We ran r2SCAN on the (10-10) Ag3AuSe2 surface (space group R32, No. 155) (4.2-Å-thick slab) (remark: doubtful: it includes the strain energy of another functional's geometry) and found that its surface energy is 0.2 J/m².
When the (100) surface of V5Mo2 (space group C2/m) (4.5 Å film) is calculated with LDA (remark: doubtful: it includes the strain energy of another functional's geometry), the surface energy is 3.3 J/m².
We ran SevenNet-0 (machine-learned potential) on the (100) ordered GaP0.2As0.8 surface (space group Imm2, No. 44) (4.0-Å-thick slab) and found that its surface energy is 0.5 J/m².
When the (110) surface of HfTi2V2N5 (space group I4/mmm) (8.5 Å film) is calculated with HSE06 (remark: doubtful: it includes the strain energy of another functional's geometry), the surface energy is 1.2 J/m².
When the (101) surface of VPt3Zn2 (space group P4/mmm) (10.7 Å film) is calculated with HSE06 (remark: doubtful: it includes the strain energy of another functional's geometry), the surface energy is 2.0 J/m².
We ran r2SCAN on the (100) ordered In0.6Ga0.4Sb surface (space group I-4m2, No. 119) (6.7-Å-thick slab) and found that its surface energy is 0.5 J/m².
When the (110) ZrNbRu2 surface (space group Fm-3m, No. 225) (4.5-Å-thick slab) is calculated with PBEsol, the surface energy is 2.0 J/m².
We ran HSEsol+SOC on the (101) AgBiOSe surface (space group P4/nmm, No. 129) (3.7-Å-thick slab) (remark: doubtful: it includes the strain energy of another functional's geometry) and found that its surface energy is 0.4 J/m².
When the (100) CaAg2Ga2 surface (space group P4/nmm, No. 129) (4.3-Å-thick slab) is calculated with SevenNet-0 (machine-learned potential), the surface energy is 0.7 J/m².
When the (110) Co3Cu surface (space group P4/mmm, No. 123) (8.7-Å-thick slab) is calculated with r2SCAN (remark: doubtful: it includes the strain energy of another functional's geometry), the surface energy is 2.2 J/m².
When the (110) half-Heusler YbPtSb surface (4.6-Å-thick slab) is calculated with r2SCAN (remark: doubtful), the surface energy is 1.0 J/m².
When the (001) surface of ScAsSe (space group Pnma) (9.0 Å film) is calculated with r2SCAN, the surface energy is 0.7 J/m².
When the (11-20) surface of Ti4AlSiN2 (space group P-6m2) (5.9 Å film) is calculated with r²SCAN+D3(BJ), the surface energy is 2.7 J/m².
When the (010) Mg2Cu surface (space group Fddd, No. 70) (4.5-Å-thick slab) is calculated with PET-OMat-S (machine-learned potential), the surface energy is 0.9 J/m².
When the (100) SrAuBi2 surface (space group P4/nmm, No. 129) (9.5-Å-thick slab) is calculated with vdW-DF3-opt1 (remark: doubtful: it includes the strain energy of another functional's geometry), the surface energy is 0.6 J/m².
When the (11-20) surface of WMoGe2 (space group P-6m2) (11.1 Å film) is calculated with PET-OMAD-S (machine-learned potential), the surface energy is 2.4 J/m².